DFT results

alpha-quartz silicon dioxide (P3$_2$21), Na interstitial ($\mathrm{Na_{i}}$), +1 charge state, C1 symmetry, close to C2 by PBEsol at r2SCAN's lattice → average distance between the defect Na atom and 2 neighboring O atoms 2.170 Å